Calculated properties

[AM05] Li2TaNbO6 (R-3): directionally averaged hole effective mass (harmonic mean) = 1.841 mₑ
[SCAN] Al4SbAs3 (P-43m): directionally averaged hole effective mass (harmonic mean) = 0.230 mₑ, VRH shear modulus G = 41.32 GPa, Hill-averaged Young's modulus = 103.8 GPa, elastic stiffness constant C11 = 108.8 GPa, elastic stiffness constant C12 = 51.70 GPa
[r2SCAN+D3(BJ)-ATM+SOC] cubic AlLaO3, +2% [110] uniaxial strain: directionally averaged hole effective mass (harmonic mean) = 0.945 mₑ, strain-induced change in total energy = 4.800 meV/atom, uniaxial stress (tension positive) = 7.031 GPa
[r2SCAN+D3(BJ)+SOC] In4TeSeS2 (P3m1): directionally averaged hole effective mass (harmonic mean) = 0.283 mₑ
[GGA-PBEsol] HfSi5N8 (I-4) (remark: doubtful): directionally averaged hole effective mass (harmonic mean) = 1.921 mₑ
[PBE+D3(BJ)] Sb2SSeI2, two-dimensional (2D) nanosheet, in-plane ε_xx = ε_yy = -1.5% (remark: doubtful): directionally averaged hole effective mass (harmonic mean) = 2.012 mₑ
[GGA-PBE] SnGe3O8 (C2/m): directionally averaged hole effective mass (harmonic mean) = 1.417 mₑ
[LDA] HfSiN2O (Cm): directionally averaged hole effective mass (harmonic mean) = 1.380 mₑ
[GLLB-SC] YScGa4N6 (Cm), -2.4% equibiaxial strain in (001): directionally averaged hole effective mass (harmonic mean) = 1.389 mₑ
[WC] NaBiHf2O6 (P4/mmm) (remark: doubtful): directionally averaged hole effective mass (harmonic mean) = 1.636 mₑ
[GGA-PBEsol] In2GaP3 (P3m1): directionally averaged hole effective mass (harmonic mean) = 0.142 mₑ
[PBE+D4] Ga2Al2PAs3 (Cm), -1% [100] uniaxial strain: directionally averaged hole effective mass (harmonic mean) = 0.209 mₑ
[MS2] K3NaTe2O6 (P-3): directionally averaged hole effective mass (harmonic mean) = 2.144 mₑ
[r²SCAN] Pb2AlTaO6 (P4/mmm), +1% biaxial strain in the (001) plane, other dimensions held: directionally averaged hole effective mass (harmonic mean) = 0.505 mₑ, strain-induced change in total energy = 3.005 meV/atom, mean in-plane stress σ_∥ (positive = tensile) = 4.558 GPa
[GGA-PBEsol] AuSbV2O7 (C2) (remark: doubtful): directionally averaged hole effective mass (harmonic mean) = 1.810 mₑ
[GGA-PBE] LaSi2NbO8 (I-4m2) (remark: doubtful): directionally averaged hole effective mass (harmonic mean) = 1.309 mₑ